Simulation summary

Task: estimate the r2SCAN+rVV10 result for the reaction Hf(NEtMe)4 → C12H31HfN4* + H* (by C-H scission; Hf(NEtMe)4 = tetrakis(ethylmethylamido)hafnium) at a full inhibitor layer of pyridine (bound by pyridine → C5H4N* + ½ H2; 4.7 per nm²) on bare W(110) slab (1.48 nm² supercell) (remark: an unconfirmed saddle; the inhibitors move aside, over an unknown barrier).
Answer: partial charge of the reacting W atom at the transition state from Bader analysis 0.27 e, partial charge of the reacting C atom at the transition state from Bader analysis -0.24 e and partial charge of the reacting H atom at the transition state from Bader analysis -0.16 e